Computed values

Crystal & Space group & Functional & Remark & Result \\
\hline
Ga$_{6}$FeY$_{2}$ & Fm$\bar{3}$m & DFT-r2SCAN & - & magnetization M 0.2 μB per atom \\
Sn$_{2}$Co$_{3}$Hf$_{2}$ & R3m & DFT-r2SCAN & - & stiffness matrix element C$_{11}$ 254 GPa; stiffness matrix element C$_{12}$ 103 GPa; stiffness matrix element C$_{13}$ 88.5 GPa; stiffness matrix element C$_{33}$ 257 GPa; stiffness matrix element C$_{44}$ 82.1 GPa; stiffness matrix element C$_{14}$ -5.7 GPa \\
Pd2AuAl2 & P4/mbm & DFT-r2SCAN & - & spectral reflectance R(λ) at 450 nm 50 %; spectral reflectance R(λ) at 550 nm 42 %; spectral reflectance R(λ) at 633 nm 50 %; spectral reflectance R(λ) at 650 nm 52 % \\
C$_{10}$H$_{10}$AgBF$_{4}$N$_{4}$S & P2$_{1}$2$_{1}$2 & r2SCAN+rVV10 & - & d$_{NN}$(C–H) 1.08 Å; d$_{NN}$(C–N) 1.33 Å; d$_{NN}$(B–F) 1.40 Å; d$_{NN}$(C–S) 1.81 Å; d$_{NN}$(Ag–N) 2.29 Å \\
ReLa$_{4}$Br$_{5}$ & C2/m & r2SCAN+rVV10 & - & interband contribution to ε$_{2}$ at 0.5 eV 4.0; interband contribution to ε$_{2}$ at 0.75 eV 1.7; interband contribution to ε$_{2}$ at 1 eV 1.6; interband contribution to ε$_{2}$ at 1.25 eV 1.4; interband contribution to ε$_{2}$ at 1.5 eV 2.0; interband contribution to ε$_{2}$ at 2 eV 4.9 \\
MgLa$_{2}$S$_{4}$ & I$\bar{4}$2d & r2SCAN shifted to the HSE06 gap & - & n$_{o}$(589 nm) 2.68; refractive index n in the crystallographic c direction at λ = 589 nm 2.72 \\
TiRh$_{2}$Sb & I4/mmm & DFT-r2SCAN & - & E$_{form}$ -0.7 eV atom⁻¹ \\
InHo$_{3}$N & Pm$\bar{3}$m & DFT-r2SCAN & - & L* 79; CIELAB a* -2; yellowness (b*) 6; chroma C* 6 \\
C$_{20}$H$_{24}$N$_{2}$O$_{6}$ & P$\bar{1}$ & DFT-HSE06 & - & calculated VBM–CBM gap 2.9 eV \\
ZrCrCeO$_{6}$ & P4$_{2}$nm & r2SCAN+U shifted to the HSE06 gap & - & calculated absorption onset relative to the band gap 0.02 eV; direct absorption edge (α = 10 μm⁻¹) 2.13 eV; direct contribution to the absorption coefficient at 589 nm 8.3 per μm; ideal PCE at 0.5 μm absorber thickness (direct transitions only) 22.8 % \\
TlScSeS & R3m & r2SCAN+rVV10 & - & V$_{zz}$ at the Se nucleus 4.39 ×10²¹ V/m²; (V$_{xx}$ − V$_{yy}$)/V$_{zz}$ at the Se site 0.00; V$_{zz}$ at the S nucleus 1.00 ×10²¹ V/m²; (V$_{xx}$ − V$_{yy}$)/V$_{zz}$ at the S site 0.00; size of the S NMR quadrupolar coupling C$_{Q}$ 1.68 MHz; highest nuclear quadrupole resonance frequency of sulfur 0.839 MHz \\
ScY$_{2}$LaSb$_{4}$ & P2/m & r2SCAN+rVV10 & - & d$_{NN}$(Sc–Sb) 3.04 Å; d$_{NN}$(Y–Sb) 3.05 Å; d$_{NN}$(La–Sb) 3.16 Å \\
HfZrCo2 & Fm-3m & DFT-r2SCAN & - & real part of the relative permittivity at 633 nm 9.0; Im(ε) at 633 nm 15 \\
Y2Cu2Sn & Cmmm & DFT-r2SCAN & metallic, and in good metals electrons carry most of the heat & electronic thermal conductivity at 300 K from the Wiedemann–Franz law (PBEsol) 19 W/(m·K); bulk/shear modulus ratio 2.33; longitudinal sound velocity v$_{L}$ 4.32 km/s; shear-wave speed c$_{s}$ 2.26 km/s; average acoustic velocity 2.53 km/s; Θ$_{D}$ 272 K; κ$_{L}$,min 0.64 W/(m·K) \\
Al$_{9}$Ni$_{2}$Ca & I4$_{1}$/amd & DFT-r2SCAN & - & Ni 3d orbital occupancy per atom 8.9; centre of gravity of the occupied Ni 3d states with respect to the Fermi energy -2.76 eV; Al 3p orbital occupancy per atom 2.3; centre of gravity of the occupied Al 3p states with respect to the Fermi energy -4.32 eV \\
C9H13EuN4O9 & P-1, no. 2 & DFT-HSE06 & - & calculated VBM–CBM gap 1.7 eV \\
CoEuGe$_{3}$ & I4mm & DFT-r2SCAN & - & V$_{zz}$ at the Eu nucleus 2.01 ×10²¹ V/m²; (V$_{xx}$ − V$_{yy}$)/V$_{zz}$ at the Eu site 0.09; size of the Eu NMR quadrupolar coupling C$_{Q}$ 43.8 MHz; highest nuclear quadrupole resonance frequency of europium 13.1 MHz; V$_{zz}$ at the Co nucleus -1.41 ×10²¹ V/m²; (V$_{xx}$ − V$_{yy}$)/V$_{zz}$ at the Co site 0.08 \\
MnSr$_{5}$N$_{5}$ & C2/m & DFT-r2SCAN & - & average QTAIM atomic volume of Sr 22.7 Å^3; average QTAIM atomic volume of Mn 7.9 Å^3; average QTAIM atomic volume of N 19.5 Å^3 \\
PuCr$_{2}$Li$_{3}$Se$_{6}$ & C2/m & DFT-r2SCAN & - & volume 20 A^3/atom \\
FeHf$_{3}$C & Cmcm & DFT-r2SCAN & - & d$_{NN}$(Hf–C) 2.28 Å; d$_{NN}$(Hf–Fe) 2.66 Å \\
ZnRb$_{6}$O$_{4}$ & P6$_{3}$mc & DFT-r2SCAN & - & convex hull distance ΔE$_{hull}$ 23 meV/atom; cohesive energy (E$_{coh}$) 2.81 eV atom⁻¹; density ρ 4.57 g/cm3 \\
AlGa$_{3}$Ca$_{2}$ & Cm & DFT-r2SCAN & - & L* 81; CIELAB a* -2; yellowness (b*) -4; chroma C* 4 \\
SnNi$_{2}$Ti$_{2}$Sb & R3m & DFT-r2SCAN & - & L* 76; CIELAB a* 2; yellowness (b*) -1; chroma C* 2 \\
AmSe$_{2}$At$_{2}$ & P$\bar{1}$ & r2SCAN+rVV10 & - & centre of gravity of the occupied At 6p states with respect to the Fermi energy -1.79 eV \\
SrBaGeSe$_{4}$ & P2$_{1}$/m & r2SCAN+rVV10 & - & stiffness matrix element C$_{44}$ 17.9 GPa; stiffness matrix element C$_{55}$ 25.0 GPa; stiffness matrix element C$_{66}$ 5.1 GPa; stiffness matrix element C$_{15}$ -13.7 GPa; stiffness matrix element C$_{25}$ 1.7 GPa; stiffness matrix element C$_{35}$ 7.9 GPa \\
C$_{22}$H$_{24}$Cl$_{4}$Cu$_{2}$N$_{6}$S$_{2}$ & P$\bar{1}$ & r2SCAN+rVV10 & - & convex hull distance ΔE$_{hull}$ 264 meV/atom; cohesive energy (E$_{coh}$) 4.67 eV atom⁻¹; density ρ 1.78 g/cm3 \\
Ga$_{4}$Au$_{3}$PtSr$_{2}$ & P$\bar{4}$m2 & DFT-r2SCAN & - & plasma frequency ω$_{p}$ 5.03 eV; rms Fermi velocity ⟨v_F²⟩^(1/2) 6.76 ×10⁵ m/s; product of electrical resistivity ρ and carrier mean free path λ 13.9 ×10⁻¹⁶ Ω m²; minimum plasma frequency 3.33 eV; largest principal value of ω$_{p}$ 5.69 eV; ρλ product along the best axis 10.6 ×10⁻¹⁶ Ω m² \\
BiSeO$_{3}$Cl & Pnma & r2SCAN + SOC & - & r2SCAN-calculated gap including spin-orbit effects 3.36 eV \\
Pt$_{2}$SrSi & P6$_{2}$22 & DFT-r2SCAN & - & Sr 4d projected DOS at the Fermi level (states/eV per Sr atom) 0.23; Pt 5d projected DOS at the Fermi level (states/eV per Pt atom) 0.20; Si 3p projected DOS at the Fermi level (states/eV per Si atom) 0.39 \\
CeLiP$_{4}$O$_{12}$ & C2/c & r2SCAN+U & - & stiffness matrix element C$_{44}$ 36.8 GPa; stiffness matrix element C$_{55}$ 27.9 GPa; stiffness matrix element C$_{66}$ 24.3 GPa; stiffness matrix element C$_{15}$ 9.1 GPa; stiffness matrix element C$_{25}$ 4.2 GPa; stiffness matrix element C$_{35}$ 16.7 GPa \\
SnLaCsSe$_{3}$ & P2$_{1}$/m & r2SCAN+rVV10 & - & tin 5s band centre (filled states only, valence band top at zero) -6.03 eV; Sn 5p orbital occupancy per atom 2.0; Se 4p orbital occupancy per atom 4.7; selenium 4p band centre (filled states only, valence band top at zero) -1.97 eV \\
CoTlKCl$_{4}$ & P2$_{1}$/m & r2SCAN+U+rVV10 & - & average on-site plus induced spin moment μ$_{s}$ per Co 3 μ_B \\